Computed values

Calculations on the point defect N(i) in tetragonal Al3Ta (tantalum trialuminide) [#139] (Strukturbericht D0_22) with RPBE (remark: not checked against measurements) yield a ΔEf relative to the most stable N site (Al-rich limit set by E_f = 0 for a native defect) of 1.24 eV, a ΔEf relative to the most stable N site (Ta-rich limit set by E_f = 0 for a native defect) of 0.00 eV and a ΔEf relative to the most stable N site (midpoint chemical potentials) of 0.23 eV. Calculations on the gas-phase reaction AsH2(OEt) → AsH2 + OEt with ωB97M(2)//PBE0-D3(BJ) (remark: not checked against measurements) yield a bond dissociation enthalpy at 298 K of 285.5 kJ mol⁻¹. With DD-PBE0 on r²SCAN geometries, we obtain for germanium interstitial in methylated silica glass (SiCOH) with two methyls per three silicon atoms (EF halfway between the valence and conduction band edges) (remark: not checked against measurements; the glass is a bond-switching model; no lower charge was tried) a preferred charge state of 0.00 e. Calculations on gaseous Ir(cyclo[C(CH2CH2)CHCHCHCH])(cod) (cod: 1,5-cyclooctadiene) with ωB97X-D3(BJ) yield a μ of 1.15 D.